Computed values

SOGGA11 run on CaMgGe in No. 189 (remark: without LO-TO splitting) finished: highest Γ-point phonon frequency = 266 cm-1
PBEsol+D3 run on KPbF3 in No. 221 (remark: without LO-TO splitting) finished: highest Γ-point phonon frequency = 270 cm-1
PET-OMat-S (machine-learned potential) run on Y3Lu3Zn2N2 in No. 166 (remark: without LO-TO splitting) finished: highest Γ-point phonon frequency = 416 cm-1
MACE-MPA-0 (machine-learned potential) run on In3N2As in No. 119 (remark: without LO-TO splitting) finished: highest Γ-point phonon frequency = 445 cm-1
DFT-LDA run on TiMnCoGa in F-43m (remark: without LO-TO splitting) finished: highest Γ-point phonon frequency = 278 cm-1
MACE-MPA-0 (machine-learned potential) run on MgAg4P2 in No. 136 (remark: without LO-TO splitting) finished: highest Γ-point phonon frequency = 371 cm-1
MACE-MPA-0+D3(BJ) (machine-learned potential) run on In6TeSe2S3 in No. 156 (remark: without LO-TO splitting) finished: highest Γ-point phonon frequency = 286 cm-1
HSE run on V3Pd2Pt in P4/mmm (remark: without LO-TO splitting) finished: highest Γ-point phonon frequency = 294 cm-1
GGA-PBEsol run on Ni3Cu3Ga2 in No. 47 (remark: without LO-TO splitting) finished: highest Γ-point phonon frequency = 272 cm-1
PET-MAD-S 1.6 (machine-learned potential) run on GeSb3 in R-3m (remark: without LO-TO splitting) finished: highest Γ-point phonon frequency = 172 cm-1
HSE run on Al5N4As in R-3m (remark: without LO-TO splitting) finished: highest Γ-point phonon frequency = 841 cm-1
SevenNet-l3i5 (machine-learned potential) run on Co2RhNi2Al5 in No. 99 (remark: without LO-TO splitting) finished: highest Γ-point phonon frequency = 351 cm-1
MACE-MPA-0 (machine-learned potential) run on Sb3AlN2As2 in No. 156 (remark: without LO-TO splitting) finished: highest Γ-point phonon frequency = 622 cm-1
r²SCAN run on Li3N in No. 191, -1% biaxial strain parallel to (0001) (remark: without LO-TO splitting) finished: highest Γ-point phonon frequency = 677 cm-1
SevenNet-l3i5 (machine-learned potential) run on CuZn5Ga4 in No. 166 (remark: doubtful: it relaxed to a cell whose proportions differ from the given one's by over 8%; without LO-TO splitting) finished: highest Γ-point phonon frequency = 209 cm-1
SevenNet-l3i5 (machine-learned potential) run on ScHfNi4Al2 in P-6m2 (remark: without LO-TO splitting) finished: highest Γ-point phonon frequency = 327 cm-1